First-principles data

At the PET-OMat-S (machine-learned potential) level, trigonal Co2CuNi2(10-10) surface (space group P-3m1) (film thickness 8.5 Å) shows a surface energy of 2.53 J/m2.
At the PBEsol level, tetragonal GeNiRu2Si2(110) surface (space group P4/mmm) (film thickness 6.3 Å) shows a surface energy of 1.34 J/m2.
At the r²SCAN+rVV10 level, Gd2S3-type yttrium oxide(001) surface (film thickness 6.4 Å) shows a surface energy of 1.81 J/m2. In the lab, Y2O3 (cubic, Ia-3) shows a mean surface energy of 1.66 J/m² (surface enthalpy).
At the AM05 level, monoclinic InPt2Sr2(100) surface (space group C2/c) (film thickness 5.0 Å) (remark: doubtful: it includes the strain energy of another functional's geometry) shows a surface energy of 0.96 J/m2.
At the r2SCAN level, tetragonal AsPt3Y(100) surface (space group I4mm) (film thickness 6.0 Å) shows a surface energy of 1.46 J/m2.
According to HSE06, hexagonal Ga3IrY2(10-10) surface (space group P63/mmc) (film thickness 4.7 Å) (remark: doubtful: it includes the strain energy of another functional's geometry) has a surface energy of 1.24 J/m2.
According to r2SCAN, tetragonal FeNbNi2(100) surface (space group I4/mmm) (film thickness 9.0 Å) (remark: doubtful: it includes the strain energy of another functional's geometry) has a surface energy of 2.54 J/m2.
According to PET-MAD-S 1.6 (machine-learned potential), monoclinic Hf6N5(110) surface (space group C2/m) (film thickness 4.6 Å) has a surface energy of 2.55 J/m2.
According to PBEsol, trigonal Mn3PtRh2(10-10) surface (space group P-3m1) (film thickness 11.1 Å) has a surface energy of 2.38 J/m2.
According to HSE06, trigonal As2GaIn2Sb(10-10) surface (space group P-3m1) (film thickness 6.8 Å) (remark: doubtful: it includes the strain energy of another functional's geometry) has a surface energy of 0.39 J/m2.
According to PET-OMat-S (machine-learned potential), the (0001) surface of TaNi3 (space group R-3m) (6.4 Å film) has a surface energy of 2.10 J/m2.
According to r2SCAN, monoclinic AsB3PSb(010) surface (space group Cm) (film thickness 8.5 Å) has a surface energy of 1.44 J/m2.
According to SevenNet-l3i5 (machine-learned potential), rhombohedral Co4Pd(11-20) surface (space group R-3m) (film thickness 8.9 Å) has a surface energy of 2.12 J/m2.
According to HISS, CsCl-type CaPd(110) surface (film thickness 14.7 Å) (remark: doubtful: it includes the strain energy of another functional's geometry) has a surface energy of 0.69 J/m2.
According to PBEsol, tetragonal As2HfNi7(100) surface (space group I4/mmm) (film thickness 5.6 Å) has a surface energy of 1.89 J/m2.
At the MACE-MPA-0 (machine-learned potential) level, trigonal CuPd2Sc3(10-10) surface (space group P-3m1) (film thickness 11.9 Å) shows a surface energy of 1.22 J/m2.
At the LDA level, orthorhombic Cd2HgTe3(010) surface (space group Pmn21) (film thickness 13.8 Å) (remark: doubtful: it includes the strain energy of another functional's geometry) shows a surface energy of 0.24 J/m2.
At the HSE06 level, monoclinic C5Ta2Ti4(110) surface (space group C2/m) (film thickness 13.3 Å) (remark: doubtful: it includes the strain energy of another functional's geometry) shows a surface energy of 3.21 J/m2.
According to r2SCAN, orthorhombic GeSi3Ti2(110) surface (space group Pmm2) (film thickness 6.7 Å) has a surface energy of 1.40 J/m2.
At the PBEsol level, monoclinic As2In2ORb2(010) surface (space group C2/m) (film thickness 10.7 Å) shows a surface energy of 0.53 J/m2.
At the HISS level, monoclinic GePtZr2(100) surface (space group P21/m) (film thickness 10.2 Å) (remark: doubtful: it includes the strain energy of another functional's geometry) shows a surface energy of 1.86 J/m2.
According to PET-OMat-S (machine-learned potential), tetragonal Ag3Hf2Ni(110) surface (space group P4mm) (film thickness 9.7 Å) has a surface energy of 1.32 J/m2.
At the PBEsol level, trigonal BaLi2Sb2Sr(11-20) surface (space group P-3m1) (film thickness 7.2 Å) shows a surface energy of 0.70 J/m2.
According to mBEEF, monoclinic AsAuTe(010) surface (space group Cm) (film thickness 10.0 Å) (remark: doubtful: it includes the strain energy of another functional's geometry) has a surface energy of 0.67 J/m2.